Formula & Symmetry & Case & Method & Remark & Result \\
\hline
orthorhombic ScHSSe & Cmc21, No. 36 & +1% biaxial strain parallel to (010) & r2SCAN+D3(BJ) & - & lattice constant a 3.852 angstrom; b-axis length 17.65 angstrom; c lattice constant 5.125 angstrom; ρ 2.993 g/cm3; mean nearest-neighbour (NN) spacing 2.017 angstrom; min. S–1NN distance 2.563 angstrom \\
orthorhombic TiNbRu2Co2 & Imm2, No. 44 & +2.25% biaxial strain parallel to (010) & r²SCAN & - & lattice constant a 4.880 angstrom; b-axis length 4.883 angstrom; c lattice constant 7.078 angstrom; ρ 9.072 g/cm3; mean nearest-neighbour (NN) spacing 2.578 angstrom; min. Ti–1NN distance 2.858 angstrom \\
tetragonal MnCoZn2 & I4/mmm, No. 139 & - & HSE06 & - & theoretical E_gap 0.00 eV \\
trigonal CsRbZn2SbP & P-3m1, No. 164 & - & PBEsol & - & bulk modulus B0 31 GPa \\
cubic NaLaRuH6 & F-43m, No. 216 & - & SevenNet-0 (machine-learned potential) & - & Voigt–Reuss–Hill shear modulus 18.36 GPa; E_Hill 48.67 GPa; elastic constant C11 68.88 GPa; elastic constant C12 35.16 GPa; elastic constant C44 19.44 GPa; Poisson's ratio (Hill) 0.325 \\
tetragonal Li2CP2 & I4/mmm, No. 139 & - & MACE-MPA-0 (machine-learned potential) & doubtful: it relaxed to a cell whose proportions differ from the given one's by over 8% & elastic constant C44 3.84 GPa; Poisson's ratio (Hill) 0.437; polycrystalline longitudinal elastic wave velocity vl 4.427 km s⁻¹; isotropic aggregate VS 1.482 km s⁻¹; Debye temperature ΘD from the average sound velocity 175.7 K \\
BaSiH6 & Fm-3m & - & r²SCAN & - & theoretical E_gap 2.57 eV \\
TaIr3O8 & R-3 & - & rev-vdW-DF2 & - & volume per atom 10.1 Å³ per atom \\
orthorhombic V2Cu3Ni3 & Pmmm, No. 47 & - & PBEsol & - & lattice constant a 3.460 angstrom; b-axis length 3.600 angstrom; c lattice constant 7.422 angstrom; ρ 8.415 g/cm3; mean nearest-neighbour (NN) spacing 2.497 angstrom; min. Cu–1NN distance 2.497 angstrom \\
tetragonal cerium disulfide & P4/nmm, No. 129 & - & PBEsol & - & theoretical E_gap 0.00 eV \\
HfSe3 & P21/m & -2% biaxial strain in the (001) plane & TASK & - & strong-absorption onset (α = 10 μm⁻¹) 2.000 eV; reflectance R at λ = 589 nm 33.05 %; refractive index at 589 nm 3.576; absorption index k at 589 nm 0.652; refractive index at 193 nm 2.268; absorption index k at 193 nm 1.620 \\
orthorhombic Sb2SO6 & Ccce, No. 68 & - & SevenNet-l3i5 (machine-learned potential) & - & wavenumber of the lowest-lying optical phonon at the Brillouin zone centre (negative if imaginary) -145.7 1/cm \\